Ag2CdMg3Ga2S8 [P1], at 8 GPa
functional: DFT (PBEsol)
volume per atom: 20 A^3/atom